Calculated properties

* reaction Al(CH2CHCH2)(N(CH3)2)2* → Al(CH2CHCH2)(N(CH3)2)* + N(CH3)2* on Al/Ir-terminated IrAl(110): optB88-vdW//rev-vdW-DF2 (remark: the same calculation in rev-vdW-DF2 missed its lab check) activation barrier from the adsorbed reactant 1.03 eV, energy of the transition state relative to the gas-phase reactant -2.65 eV
* OH/4H-SiC(0001) (one OH on every first-layer Si), reaction O-H* + MoOCl4 → O-MoCl4(OH)*, simulation cell cross-section 0.98 nm²: rev-vdW-DF2//r2SCAN+rVV10 (remark: not checked against measurements; on the hexagonally stacked one of this polytype's two terraces) reaction energy (from the separated reactants to the adsorbed products) 0.74 eV
* Si vacancy defect near the (110) Si/SiO₂ interface, 2.9 Å into the Si from interface 1, at a site bonded to 4 Si: HISS (remark: one site in one model; one charge is only metastable; a nearby site is lower; a lower state of another sort isn't counted; the same calculation in HSE06 missed its lab check) transition level above valence band of Si (-1/-2) 1.44 eV
* isolated slab with 5 metal-atom layers built from bulk ferroelectric Pca21 ZrO₂ in the (111) orientation, 1×2 slab, polar c axis, OH⁻ and H⁺ adsorbed on the positive and negative faces respectively, 3 of each per 92 Å² cell: one-shot HSE06 on r2SCAN+rVV10 orbitals and geometries (remark: this method missed its lab check; sensitive to the arrangement of H; the k-mesh can miss a band edge) ionisation energy (from the bulk band edge, polarization's positive face) 7.30 eV, ionisation energy (from the bulk band edge, polarization's negative face) 6.64 eV